Simulation summary

formula	space group	system	method	defect formation energy [eV]
CdZnO2	P3m1	neutral O vacancy (site 4 of 6), 36-atom cell, from the pure elements	SevenNet-0 (machine-learned potential)	3.82